Simulation summary

When InAlPAs (P3m1) is calculated with PBEsol (remark: without LO-TO splitting), the top zone-centre optical mode is 381 cm-1.
We ran MACE-MPA-0 (machine-learned potential) on In₂GeSiO₇ (Cm) ((001) plane strained biaxially by +1.5%) and found that its E(ε) − E(0) is 2.952 meV per atom and its mean biaxial stress (tension positive) is 2.429 GPa.
We ran PBEsol on In₇P₅As₂ (R3m) and found that its volume is 26.2 A^3/atom.
We ran AM05 on CsCl-type cobalt aluminide and found that its near-Fermi-level density of states (DOS, window half-width ≈ 0.2 eV) is 0.421 states/eV per atom and its mean carrier speed at the Fermi energy is 3.271 10⁵ m/s.
We ran PBEsol on Cr₃Nb₃Si₂ (R32) and found that its volume is 13.7 A^3/atom.
When LiBaNiF6 (P-31c) is calculated with PBE+U, the volume is 15.0 A^3/atom.
We ran PET-OMat-S (machine-learned potential) on Mn₃Co₆Al₂Sb (P3̄m1) (remark: without LO-TO splitting) and found that its top zone-centre optical mode is 340 cm-1.
When K₂ZnZrSe₄ (F4̄3m) is calculated with SevenNet-0 (machine-learned potential), the lowest zone-center optical phonon frequency (negative if imaginary) is -65.83 cm-1.